Computed values

r2SCAN+rVV10 gives the reaction GeH2(g) → GeH2* (addition to dangling bonds; the Ge atom bridges the two sites) at two neighbouring rebonded atoms at a step's foot (bare Si and bare Si) on clean 2×1-reconstructed Si(001) surface containing rebonded SB steps (surface cell area 4.73 nm²) (remark: this method missed its lab check on barriers; no saddle was found; the steps were kept buckled, though a level form with spins is lower in some methods) an activation barrier from the start of the path of 0.00 eV.

BEEF-vdW on rev-vdW-DF2 geometries gives an ordered monolayer of the carboxylic acid C7H6O2 (R-COOH → RCOO* + ½ H2, R = phenyl) on pristine Cu(100) (2-molecule cell, 4.51 molecules/nm²) (remark: not checked against measurements) a ΔE_rxn per molecule (vs uncoated surface + gas, negative if favourable) of -0.93 eV and a φ (uncoated substrate) of 4.73 eV.

HSE06 on r2SCAN geometries predicts that an O atom (bonded to 2 Ga and 1 Zn; 3.66 Å from the defect) at an O vacancy (charge +2; the missing O was bonded to 1 In, 1 Ga and 2 Zn; nearest metals Zn at 1.7 Å, Zn at 2.1 Å, Ga at 2.3 Å, In at 2.7 Å and Zn at 3.1 Å) in amorphous multicomponent oxide with In, Ga and Zn cations in a mole ratio of 1:1:4 (remark: such values missed their lab check; a learned potential made the glass) has a nuclear quadrupole coupling constant C_Q of ¹⁷O of 5.45 MHz.

r2SCAN+rVV10 predicts that tetrakis(dimethylamido)molybdenum adsorbed on a full inhibitor layer of (dimethylamino)trimethylsilane (bound by SiMe3(NMe2) + H* → SiC3H9* + C2H7N; 2.8 per nm²) on amorphous SiO₂ with 4.1 OH per 100 Å² of surface (1.45 nm² surface unit cell) (remark: not checked against measurements; one patch of a glass that a learned potential made; the slab has a lower form) has an adsorption energy for molecular (undissociated) adsorption, negative if favorable of -0.50 eV.

r2SCAN predicts that an O atom (bonded to 2 In and 2 Zn; 2.63 Å from the defect) at an O vacancy holding one H (charge -1; as H on metal; the missing O was bonded to 3 In and 1 Zn; nearest metals Zn at 1.6 Å, In at 1.9 Å, In at 2.4 Å, In at 2.4 Å and Ga at 3.5 Å) in amorphous InGaZnO₄ (a-InGaZnO₄) (remark: not checked against measurements; a learned potential made the glass; metals trap two of the electrons, and in HSE06 such forms are almost never as stable as charge +1; without the cell's charged background, about 0.2 eV higher per unit of positive charge; with the core hole its sign may differ) has an O 1s XPS binding energy shift (initial-state approximation) referenced to the mean of all O sites in the defect-free film of 0.44 eV and a change in the atom's initial-state O 1s binding energy on introducing the defect of 0.14 eV.

optB88-vdW//rev-vdW-DF2 predicts that the reaction (MeCp)* + O* → cyclo[C(CH2)CHCHCHCH]* + OH* on Ir(111) (remark: not checked against measurements) has a reaction energy with each species adsorbed separately of -0.18 eV.

r2SCAN+SOC + Boltzmann transport with a constant relaxation time predicts that Ge₂NiY [Cmcm] (r2SCAN-relaxed structure, a < c < b) (remark: the same calculation in r2SCAN missed its lab check on Hall coefficients for a constant mean free path; a component's sign depends on the scattering that is assumed) has a normal Hall coefficient at 295 K (low field along a, negative for n-type conduction) of 4.94 ×10⁻¹⁰ m³/C, a low-field Hall coefficient R_0 for H ∥ b at T = 295 K of 0.357 ×10⁻¹⁰ m³/C, an ordinary weak-field Hall coefficient at 295 K with the field along the c axis (negative for electron-like carriers) of 1.13 ×10⁻¹⁰ m³/C and a direction-averaged ordinary low-field Hall coefficient R_H at 295 K (negative for electrons) of 2.14 ×10⁻¹⁰ m³/C.

r2SCAN predicts that B on the Hf site (BHf) in monoclinic HfO₂ [P2₁/c] (total magnetic moment 1 μB for q = 0 and 0 μB for q = -1) (remark: it has rearranged away from the named sites; from an extrapolated curve; such values missed their lab check) has an E_rel (q = 0, from the q = -1 geometry) of 0.75 eV and a dimensionless Huang–Rhys coupling constant S for the defect relaxing in charge state 0 from its charge -1 geometry of 22.

PBE0-D3(BJ) predicts that gaseous Sc(iPr-amd)3 (iPr-amd: N,N'-diisopropylacetamidinato) has a μ of 0.26 D, an E(HOMO) of -5.31 eV, a theoretical H-L gap of 5.06 eV, a ZPVE of 1926.1 kJ mol⁻¹, a S°_298 of 969 J/(mol K) and a calculated harmonic wavenumber of the strongest IR absorption band of 1579 cm⁻¹.

rev-vdW-DF2 gives CCHCO(ads) → CHC(ads) + CO(ads) on Co(0001) (remark: not checked against measurements) a reaction energy with each species adsorbed separately of -0.76 eV.

r2SCAN+rVV10 predicts that the reaction S (adatom) + Ge (top layer) → S (top layer) + Ge (adatom) (an adatom's exchange into the top layer) on clean Si(001)-2×1 terminated by a monolayer of Ge (surface cell area 2.36 nm²) (remark: not checked against measurements) has a reaction energy (ΔE_rxn) of -0.41 eV.

ωB97M-V//ωB97X-D3(BJ) gives the ionizing electron–Rh(PF₃) collision yielding PF₃⁺ + Rh + 2e in the gas phase (remark: not checked against measurements; a ground state's spin is unsure; an atom's spin-orbit lowering may be too small) a 0 K thermochemical threshold energy of 13.67 eV.

transition-state theory on optB88-vdW//r2SCAN+rVV10 gives the reaction N-H* + MoO2Cl2 → N-MoO2Cl* + HCl at a full inhibitor layer of 1,2,4-triazole (bound by triazole + NH2* → C2H2N3* + NH3; 3.4 per nm²), less one molecule per cell, on amorphous Si₃N₄ surface with 4.3 NH₂ nm⁻² and 4.3 NH nm⁻² (surface cell area 1.16 nm², p = 10 Pa) (remark: not checked against measurements; its edge-sharing tetrahedra may be unusually reactive; one patch of a glass that a learned potential made; the slab has a lower form; with estimated vibrations) an Arrhenius activation energy E_a with the adsorbed state as initial state, T = 400 °C of 1.69 eV, a log10 of the rate constant from the adsorbed state in s⁻¹ at 400 °C of 0.6, a log10 of the backward rate constant (s⁻¹) at 400 °C of 11.7 and a log10 of the fraction of impinging molecules that react at 400 °C of -6.7.

transition-state theory with Eckart tunneling on r2SCAN-D4//ωB97X-D3(BJ) predicts that the gas-phase reaction CH3CH2OH + cyclo[CH2SiH2CH2SiH2] → CH3CH2OSiH2CH2SiH2CH3 (second reactant: a molecular model of a carbosilane ring of two Si; surface modeled: a low-k organosilicate) (remark: not checked against measurements) has a log₁₀[k_∞(100 °C)/(cm³ molec⁻¹ s⁻¹)] of -28.3, a log₁₀[k_∞(200 °C)/(cm³ molec⁻¹ s⁻¹)] of -25.4, a log₁₀[k_∞(300 °C)/(cm³ molec⁻¹ s⁻¹)] of -23.5 and a log₁₀[k_∞(400 °C)/(cm³ molec⁻¹ s⁻¹)] of -22.1.

r2SCAN+rVV10//rev-vdW-DF2 gives dissociation of adsorbed Ni(CH₂CHCH₂)₂ into adsorbed Ni(CH₂CHCH₂)(CH₂CCH₂) and an adsorbed H atom on Ni-terminated δ-Ni₂Si(100) (axes b < a < c) (remark: this method puts whole depositions too far uphill) a reaction energy with each species adsorbed separately of 0.24 eV.

LAK + Landauer transport gives Al at the (11-21)[1-100] symmetric tilt grain boundary in hcp Ru (substituting for Ru, 1.19 solute atoms per nm²) (remark: the same calculation in r2SCAN missed its lab check on pure metals' clean boundaries; may not be converged) a solute contribution to the specific grain boundary resistance of 0.092 fΩ m², an areal resistance of 0.489 fΩ m², a mean electron reflectance of 43.4 % and a ballistic Landauer conductance per unit area of 0.8875 ×10¹⁵ S/m².

HISS predicts that interstitial O₂ in amorphous In-Ga-O (In:Ga = 1:2) (void-adjacent site whose q = 0 configuration is triplet O₂ with neither O metal-bound) (remark: a learned potential made the glass; not checked against measurements, and a related check on crystals missed; one site in one model) has an effective correlation energy U of 1.01 eV.

r2SCAN+rVV10 predicts that a freestanding (-101)-oriented monoclinic ZrO₂ (P21/c) thin film with a thickness of 8 cation layers (clean film held at +3% biaxial lattice strain) (remark: the same calculation in HSE06 missed its lab check; the k-mesh can miss a band edge) has a bulk-referenced ionization potential (average of the two surfaces) of 6.54 eV.

scalar-relativistic r2SCAN predicts that a free pair of neutral indium and gold atoms (positive sign corresponds to δ+ on Au, lowest electronic state obtained) has an electric dipole moment μ(r = 0.9 Å) of -0.17 D, an electric dipole moment μ(r = 1 Å) of 0.41 D, an electric dipole moment μ(r = 1.1 Å) of 0.18 D, an electric dipole moment μ(r = 1.2 Å) of 0.34 D, an electric dipole moment μ(r = 1.3 Å) of 0.11 D and an electric dipole moment μ(r = 1.4 Å) of -0.73 D.

HSE06 on r2SCAN+rVV10 geometries predicts that Ge-doped polar orthorhombic ZrO₂ (Pca2₁) with Ge on 6.25% of cation sites ((001) film, 0% biaxial strain, Zr₃₀Ge₂O₆₄ SQS cell, homogeneous polarization switching via Pbcm with O crossing the cation planes) (remark: not checked against measurements) has a switching barrier E_b of 194.4 meV per formula unit.

PBEsol ΔSCF on r2SCAN geometries gives interstitial N next to interstitial O in 4H-SiC [P63mc] (4H polytype, charge +1, on the C site with 4 Si at 1.89 Å, atom: N with 2 C at 1.44 to 1.49 Å and 1 Si at 1.63 Å, part of the defect) (remark: such values missed their lab check) a N 1s XPS chemical shift vs. N on the C site (q = +1) of -0.67 eV.

B2GP-PLYP-D3(BJ)//ωB97X-D3(BJ) predicts that the gas-phase DI process e⁻ + AlH(OH₂) → 2e⁻ + AlH⁺ + H₂O (remark: not checked against measurements; a structure keeps a stray imaginary mode) has a 0 K thermochemical threshold energy of 8.46 eV.

transition-state theory on PBE0-D3(BJ) gives the gas-phase reaction Ti(NMe2)3(OiPr) → Ti(NMe2)3(OH) + propene (remark: not checked against measurements) a log10 of the high-pressure-limit unimolecular rate constant k∞ in s⁻¹ at 200 °C of -15.5, a log10 of the high-pressure-limit unimolecular rate constant k∞ in s⁻¹ at 300 °C of -10.4 and a log10 of the high-pressure-limit unimolecular rate constant k∞ in s⁻¹ at 400 °C of -6.8.

PBE0-D3(BJ)//ωB97X-D3(BJ) gives gas-phase HfOI₂ fragmenting into HfOI and atomic iodine (remark: not checked against measurements) a dissociation energy at 0 K of 3.56 eV.

scalar-relativistic r2SCAN gives an isolated pair of neutral Na and Ge atoms (lowest electronic state found, spin-unrestricted) a S² expectation value at an internuclear distance of 1.6 Å of 3.75, a S² expectation value at an internuclear distance of 1.8 Å of 3.75, a S² expectation value at an internuclear distance of 2 Å of 3.75, a S² expectation value at an internuclear distance of 2.2 Å of 3.75 and a S² expectation value at an internuclear distance of 2.4 Å of 3.75.

RPBE on r2SCAN+rVV10 geometries gives one Mo atom on an ideal, vacancy-free GaSe ML membrane (freestanding) (remark: the same calculation in r2SCAN+rVV10 missed its lab check; the top is a crossing of two electronic states) an energy at the penetration transition state, referenced to the free atom of 0.05 eV.

rev-vdW-DF2//r2SCAN+rVV10 predicts that the etch step *TiCl + HCl(g) → *TiCl-Cl + H (on 1 O) (HCl splitting its H-Cl bond) on chlorinated (110) surface of rutile TiO₂ bearing 2.6 Cl/nm² at terminal sites and 2.6 Cl/nm² at bridging sites (surface unit cell of 1.15 nm²) (remark: not checked against measurements; a higher saddle may lie on the way; includes the strain of a crowded layer; other bonds change too; sensitive to the slab's thickness; the product isn't quite the equation's; the saddle covers only a later part of the step; the saddle covers only part of the step) has a reverse activation barrier, E_a,rev of 0.43 eV.

HSE06 gives an O vacancy with added H near the interface of amorphous Al2O3 on amorphous In3GaZn2O8 (2.6 Å into the amorphous In3GaZn2O8 from interface 1) (remark: one site in one model; shallow levels aren't counted; the passivant doesn't stay bonded at the defect; includes a wider rearrangement of the stack; its depth differs with its charge) a stable charge q between the valence and conduction band edges of a-In₃GaZn₂O₈ of 3 e.

ωB97M-V//ωB97X-D3(BJ) predicts that gaseous AgCl(PH3) (name: chloro(phosphine)silver) has an energy change of the cation on relaxation from the neutral geometry of -0.10 eV and an E(anion//anion) − E(anion//neutral) of -0.12 eV.

r2SCAN+rVV10 gives 6.25 cat.% La + 3.12 cat.% Ge co-doped tetragonal ZrO₂ (P42/nmc) with compensating O vacancies on 1.56% of O sites (zero external stress, random alloy modelled by one Zr₂₉La₂GeO₆₃ SQS) a mean atomic charge of La from Bader analysis of 2.16 e, a mean atomic charge of Zr from Bader analysis of 2.69 e, a mean atomic charge of Ge from Bader analysis of 2.48 e and a mean atomic charge of O from Bader analysis of -1.35 e.

LDA gives wurtzite AlN with Lu on 16.7% of the cation sites ((0001) film at 0% biaxial strain, one quasi-random Al40Lu8N48 cell, single domain) (remark: not checked against measurements) an elastic constant C11 of 329 GPa, an elastic constant C12 of 146 GPa, an elastic constant C13 of 128 GPa, an elastic constant C33 of 277 GPa and an elastic constant C44 of 99 GPa.

PBE0-D3(BJ)//ωB97X-D3(BJ) predicts that the gas-phase reaction HN(CH3)2 + Si(OCH3)(OSiH3)3 → CH3OH + Si(OSiH3)3(N(CH3)2) (second reactant: a molecular model of a methoxy group; surface modeled: silica) (remark: not checked against measurements) has an enthalpy of reaction at 298 K of 40.4 kJ mol⁻¹.